DFT results

| Compound | Symmetry | Method | Voigt–Reuss–Hill shear modulus [GPa] | Young's modulus (Voigt–Reuss–Hill average) [GPa] | Hill-averaged Poisson ratio | Polycrystalline P-wave velocity [km/s] | vt (polycrystal) [km/s] | ΘD (elastic) [K] |
|---|---|---|---|---|---|---|---|---|
| Ni5Ag | Cmmm | PET-OMat-S (machine-learned potential) | 69.73 | 184.7 | 0.324 | 5.357 | 2.731 | 399.3 |